The (100) surface of tetragonal ordered Cs₀.₅Li₀.₅Br (P4/nmm) (7.8 Å slab) was studied in PBE, where its calculated smallest direct gap equals 4.082 eV.
Within MEAM (force field), the (111) surface of L12 Ni₃Pt (Pm3̄m) (8.3 Å slab) is found to have a surface energy of 1.6 J/m².
Within PBEsol, the (112̄0) surface of NiAs-type BiNi (P6₃/mmc) (4.1 Å slab) is found to have a surface energy of 0.7 J/m².
The point defect Sn_In (next to 4 P) in monoclinic In₂Ga₂P₃Bi (Cm) (25% Sn substitution) was studied in r2SCAN, where its density of states within about 0.4 eV of the Fermi level equals 0.182 states/eV per atom.
Within r2SCAN, monoclinic NbTiSiGe (Cm) is found to have a density of states within about 0.4 eV of the Fermi level of 0.441 states/eV per atom.
The point defect Ta_Hf (site 1 of 2) in tetragonal ordered HfGe₀.₅Si₀.₅O₄ (I4̄) (1 out of 4) was studied in PBE (remark: doubtful), where its substitution energy equals 3.6 eV.
Within PW91, the (110) surface of tetragonal TaTiO₄ (I4₁md) (4.7 Å slab) is found to have a magnetic moment of 0.2 μB per atom.
Within r2SCAN, Mg2Cr2P2BrCl (Cmm2) is found to have a density of states within about 0.4 eV of the Fermi level of 0.350 states/eV per atom, a spin polarisation near the Fermi level of 99.99 % and a largest spin moment on one atom of 3.766 μB.